Simulation summary

diamond cubic Si (Fd-3m), Zr on Si's site, neutral, Zr relaxed off the site
functional: PBEsol (partly with r2SCAN force constants) + T-matrix and Boltzmann transport
remark: the same calculation in r2SCAN missed its lab check; from a small supercell, whose images affect the defect strongly
κ$_{lat}$(300 K) at a defect concentration of 1×10¹⁷ cm⁻³: 131 W/m-K
k$_L$ (300 K, defect conc. 1e18 cm⁻³): 125 W/m-K
lattice thermal conductivity (LTC) with 1 × 10^19 defects/cm^3 at T = 300 K: 99.4 W/m-K
κ$_{latt}$(300 K) at a defect concentration of 1×10²⁰ cm⁻³: 52.0 W/m-K

pseudomorphic V on a MoS$_2$ monolayer
functional: rev-vdW-DF2
remark: the same calculation in r2SCAN+rVV10 missed its lab check on wetting; the program warned about an electronic state
E$_b$ per atom at 1 ML vs. free atoms (positive = bound): 4.00 eV

elementary step TaNI$_4$* → TaNI$_3$* + I* on the N-terminated (10$\bar{1}$1) surface of ε-phase TaN
functional: r2SCAN+rVV10//rev-vdW-DF2
remark: this method puts whole depositions too far uphill
reaction energy at infinite separation of the adsorbed species: -1.36 eV

the Zr adatom on Al/Zr-terminated L12 Zr3Al(100), top atoms shifted to the lowest form found in the cut's own cell
functional: r²SCAN
remark: not checked against measurements; its lowest form is Zr on Al's site plus Al adatom; may include the magnetism of the slab's underside; uses lower magnetic states in which it wasn't relaxed
effective formation energy E$_f$,eff at T = 300 °C, referenced to the stoichiometric bulk: 1.29 eV

Ti$_2$CN (I4$_1$/amd), H bound to the C vacancy, H coordinated to 6 Ti, one N atom shifted from its own site onto the C sublattice, vacancy formation energy included, H referenced to H$_2$ gas and removed C to elemental C
functional: r²SCAN
remark: not checked against measurements
energy of solution ΔE$_{sol}$ (ZPE not included): 0.74 eV
dissolution energy including zero-point vibrational energy: 0.75 eV

gaseous BH2(OEt), name: ethoxyborane
functional: ωB97X-D3(BJ)
energy of zero-point vibrations: 2.527 eV

gas-phase reaction ZrCl3I → ZrCl2I + Cl
functional: a collision-limit estimate on PBE0-D3(BJ)
remark: not checked against measurements
log10 of the upper-bound first-order rate constant (s⁻¹) in the high-pressure limit at 200 °C: -34.9
log10 of the upper-bound first-order rate constant (s⁻¹) in the high-pressure limit at 300 °C: -25.8
log10 of the upper-bound first-order rate constant (s⁻¹) in the high-pressure limit at 400 °C: -19.4

a free-standing (001) film of 3 cation layers cut from polar orthorhombic (Pca21) Hf0.5Zr0.5O2, polar axis c, Hf and Zr in alternate planes, with 2 H2O taken up on each face and 1 × (H⁺ taken off on the positive face and H⁺ added on the negative face) per 26 Å² cell
functional: HSE06 on r2SCAN+rVV10 geometries
remark: not checked against measurements; sensitive to the arrangement of H; the k-mesh can miss a band edge
χ (bulk CBM, P⁺ surface): 1.17 eV
electron affinity from the bulk CBM at the negative polar surface: 0.66 eV

amorphous In-Ga-O with In:Ga = 3:1, O atom (bonded to 3 In; 3.07 Å from the defect) (the higher in shift of 2 such) at interstitial H (charge -1; as H on metal; nearest metals In at 1.9 Å, In at 2.0 Å, Ga at 3.0 Å, In at 3.1 Å and In at 3.4 Å)
functional: r²SCAN
remark: not checked against measurements; a learned potential made the glass; usually not the lowest form at this charge; includes a lasting rearrangement of the glass; without the cell's charged background, about 0.2 eV higher per unit of positive charge; with the core hole its sign may differ
O 1s binding energy shift in the initial-state approximation, relative to the O mean in the pristine film: -0.07 eV
initial-state O 1s core-level binding energy shift relative to the same atom in the defect-free structure: 0.28 eV

alpha-quartz SiO2 (P3221), C on Si's site next to S on O's site, charge +1, C1 symmetry, local vibrational mode: the 2nd highest of 2
functional: r²SCAN
remark: its lab check passed, but had no case like this
harmonic vibrational frequency: 1483 1/cm
harmonic LVM frequency (defect carbon as ¹³C instead of ¹²C): 1444 1/cm

substitutional H_O in the a-SiO$_2$-based stack between Mo(110) electrodes, O excess 1.8 nm⁻², in the a-SiO$_2$ dielectric, 9.2 Å from the terminating plane of the electrode at interface 1, first shell of 2 Si, density per area 8.9×10¹³ cm⁻²
functional: LAK
remark: one site in one model; includes a wider rearrangement of the stack; not checked against measurements
formation energy at the Fermi energy of the electrode, using H$_2$ and O$_2$ molecules as chemical potential references: 6.24 eV

gaseous VBr, name: vanadium monobromide
functional: B2GP-PLYP-D3(BJ)//ωB97X-D3(BJ)
remark: not checked against measurements
adiabatic ionization potential: 7.32 eV
vertical EA: 1.12 eV

bare Ru(0001) surface, reaction HfCp(OMe)3 → Hf(C5H5)(OMe)2* + OMe* (HfCp(OMe)3 = (cyclopentadienyl)trimethoxohafnium) at a full inhibitor layer of acetic acid (bound by AcOH → C2H3O2* + ½ H2; 7.6 per nm²), less one molecule per cell,, cell footprint 1.57 nm², gas pressure set to 10 Pa
functional: transition-state theory on r2SCAN+rVV10
remark: not checked against measurements; an unconfirmed saddle; the inhibitors move aside, over an unknown barrier; with estimated vibrations
log10(ν / s⁻¹) of the reaction out of the adsorbed state at 250 °C: 9.1
common logarithm of the forward reaction rate coefficient (per second, from the adsorbed state) at 250 °C: -7.6

H-terminated 4H-SiC(0001) with bilayer steps, band of the C-H stretch of CH bonded to three Si (one mode per cell) at the reacting site before the step H* + H* → H2(g) (at an atom of a step's edge and the lower terrace's nearest (C-H and Si-H); with very narrow terraces), 2.6 nm² per periodic cell
functional: r2SCAN+rVV10
harmonic frequency: 3010 1/cm
anharmonic frequency (Morse estimate): 2880 1/cm
harmonic frequency with H replaced by D: 2208 1/cm

SiMe3(NMe2) adsorbed on TiN(111), with a full layer of O in the places of the next N, coverage 1.08 per nm², intact
functional: r2SCAN+rVV10
remark: an idealized termination; a bond of the surface opens
net QTAIM charge of the adsorbate: 0.20 e
work function shift upon adsorption: -2.61 eV

gas-phase dissociation PH2Ph → PHPh + H
functional: r2SCAN-D4//ωB97X-D3(BJ)
remark: not checked against measurements
bond dissociation energy (BDE) at 0 K: 3.06 eV

ScAl (Pm-3m), Sc on Al's site paired with one Al vacancy
functional: PBEsol
remark: the same calculation in r2SCAN missed its lab check on diffusion in compounds
E$_m$: 1.69 eV
Q (formation plus migration), stoichiometric crystal at 300 °C: 3.75 eV
diffusion barrier with the lowest metastable state along the pathway as the energy zero: 1.64 eV

transition state (TS) for gas-phase formation of Mo(NHSi(OSiH$_3$)$_3$)Cl$_4$ and HCl from MoCl$_5$ and Si(NH$_2$)(OSiH$_3$)$_3$, doublet path; second reactant: a molecular model of an amino group on oxide; surface modeled: silicon oxynitride
functional: ωB97X-D3(BJ)
magnitude of ν$_{imag}$: 597 1/cm
Σq_Hirshfeld (atoms of reactant 1): 0.09 e
fragment spin population of reactant 1: 0.99

gas-phase reaction Pt(C5Me5)Me3 → Pt(C5Me5)Me2 + Me
functional: a collision-limit estimate on ωB97M-V//PBE0-D3(BJ)
remark: not checked against measurements
log10 of the upper-bound first-order rate constant (s⁻¹) in the high-pressure limit at 200 °C: -4.9
log10 of the upper-bound first-order rate constant (s⁻¹) in the high-pressure limit at 300 °C: -0.8
log10 of the upper-bound first-order rate constant (s⁻¹) in the high-pressure limit at 400 °C: 2.1

a-Ga$_2$O$_3$, O atom (bonded to 3 Ga; 3.87 Å from the defect) at interstitial H (charge -1; as H on metal; nearest metals Ga at 1.6 Å, Ga at 2.8 Å, Ga at 2.9 Å, Ga at 3.0 Å and Ga at 3.2 Å)
functional: HSE06 on r2SCAN geometries
remark: such values missed their lab check; a learned potential made the glass; usually not the lowest form at this charge
¹⁷O quadrupole coupling constant (C_Q): 5.58 MHz

gas-phase dissociative ionization e⁻ + GeMeF → GeF⁺ + CH3 + 2 e⁻
functional: r2SCAN-D4//ωB97X-D3(BJ)
remark: not checked against measurements
thermodynamic threshold energy at 0 K: 10.24 eV

Mo (Im-3m), free-standing 0.47 nm thick (100) film, 3 atomic layers, 300 K, current along [011]
functional: PBEsol on rescaled r2SCAN geometries
remark: not checked against measurements
width-normalised Sharvin conductance G$_{Sh}$/W: 9.79 G₀/nm
area-specific ballistic conductance G$_{bal}$/A: 1.62 ×10¹⁵ S/m²
ballistic conductance per area normalized to the bulk value: 1.31
electrical conductivity normalized to the bulk value for the same constant relaxation time: 0.777
majority-spin fraction of the ballistic conductance: 61 %

hexagonal lanthanum oxide, Ge$_{La}$, charge +1, atom: O with 1 Ge at 1.78 Å and 3 La at 2.59 to 2.80 Å, 1.8 Å from the defect
functional: HSE06 ΔSCF on r2SCAN geometries
remark: such values missed their lab check
O 1s binding energy shift with respect to the corresponding site in the pristine bulk: 1.34 eV
O 1s core-level binding energy shift relative to the average over O sites in the perfect crystal: 1.47 eV

gas-phase reaction PH2(iPr) → PH2 + iPr
functional: a collision-limit estimate on ωB97M-V//PBE0-D3(BJ)
remark: not checked against measurements
log10 of the upper-bound first-order rate constant (s⁻¹) in the high-pressure limit at 200 °C: -12.3
log10 of the upper-bound first-order rate constant (s⁻¹) in the high-pressure limit at 300 °C: -6.9
log10 of the upper-bound first-order rate constant (s⁻¹) in the high-pressure limit at 400 °C: -3.1

gas-phase reaction Sc(OEt)3 + NH3 → Sc(NH2)(OEt)2 + EtOH
functional: transition-state theory on r2SCAN-D4//PBE0-D3(BJ)
remark: not checked against measurements; the saddle lies below the separated products; the reactants first form a complex; the barrier from the reactants' complex may be much higher
base-10 logarithm of the per-molecule reaction rate in s⁻¹ at 200 °C and p(co-reactant) = 100 Pa: -1.5
base-10 logarithm of the per-molecule reaction rate in s⁻¹ at 300 °C and p(co-reactant) = 100 Pa: 0.0
base-10 logarithm of the per-molecule reaction rate in s⁻¹ at 400 °C and p(co-reactant) = 100 Pa: 1.1

gaseous Ir(dmae)2⁺, singlet, cation of: bis(2-dimethylaminoethoxo)iridium
functional: ωB97X-D3(BJ)
energy of zero-point vibrations: 8.080 eV

gaseous Te(SiMe3)2, name: bis(trimethylsilyl)tellurium
functional: ωB97X-D3(BJ)
energy of zero-point vibrations: 6.142 eV

amorphous In-Ga-Zn-O (In:Ga:Zn = 1:3:2), Zn atom (bonded to 4 O; 3.67 Å from the defect) at an O vacancy holding one H (charge -1; as H on metal; the missing O was bonded to 1 In and 2 Ga; nearest metals Ga at 1.5 Å, Ga at 1.7 Å, In at 2.7 Å, Zn at 3.1 Å and In at 3.5 Å)
functional: LAK on r2SCAN geometries
remark: such values missed their lab check; a learned potential made the glass; metals trap two of the electrons, and in HSE06 such forms are almost never as stable as charge +1
⁶⁷Zn quadrupole coupling C_Q (eQV_zz/h): -30.1 MHz

Σ19 (331)[1-10] symmetric tilt grain boundary in rock-salt TiC
functional: r²SCAN
remark: not checked against measurements
work of separation W$_{sep}$ to relaxed, clean crystal surfaces: 7.02 J/m2
Griffith work of fracture of the perfect crystal on the boundary planes: 9.07 J/m2

Si-N bond scission by aqueous H$_2$SO$_4$ in Si(NH$_2$)$_2$F-NHSiH$_3$ (a model cluster for Si3N4), explicit solvation by 3 extra waters, 1 molar etchant in preassociated form, associative channel, distinct from the lowest channel identified
functional: r2SCAN-D4/SMD//B3LYP-D4
remark: this method missed its lab check; ωB97M-V's Si-N barriers are far below those from measured etch rates
maximum Gibbs energy rise from the reactants or any minimum to a later transition state at 25 °C: 39.4 kJ/mol

amorphous HfO$_2$ with 6.7×10¹⁴ OH/cm², reaction [C4H10N]* + HfCl4 → Cl* + [C4H10N]HfCl3 at a full inhibitor layer of butylamine (bound by BuNH2 + OH* → C4H10N* + H2O; 4.2 per nm²), less one molecule per cell,, in-plane cell area 1.19 nm²
functional: optB88-vdW//r2SCAN+rVV10
remark: not checked against measurements; from a constrained structure, not a true saddle; one patch of a glass that a learned potential made; the constraint may raise the top; the products lie above the transition state
energy of the transition state with respect to the separated reactants: -1.05 eV

amorphous In-Ga-Zn-O (In:Ga:Zn = 4:1:1), O atom (bonded to 2 In, 1 Ga and 1 Zn; 3.52 Å from the defect) at an O vacancy holding one H (charge -1; as H on metal; the missing O was bonded to 3 In and 1 Zn; nearest metals Ga at 1.7 Å, In at 1.7 Å, In at 2.5 Å, In at 2.9 Å and Zn at 3.2 Å)
functional: HSE06 on r2SCAN geometries
remark: such values missed their lab check; a learned potential made the glass; metals trap two of the electrons, and in HSE06 such forms are almost never as stable as charge +1
¹⁷O quadrupole coupling constant (C_Q): -2.44 MHz